Computed values

TiN(111)/m-HfO₂(001)/TiN(111) stack, Hf atom (bonded to 5 O at 2.02 to 2.40 Å; 2.6 Å into the monoclinic HfO2(001) from the electrode's outer plane) in a stack | r2SCAN ΔSCF (remark: atoms' shifts narrowly missed their lab check; one small model of the interface; a final state screened by an electron from the metal, up to 1 eV under the poorly screened one; the oxide's binding energies are probably too high) | Hf 4f binding energy relative to gas-phase HfF₄ (solid referenced to the Fermi level, gas to the vacuum level): -9.23 eV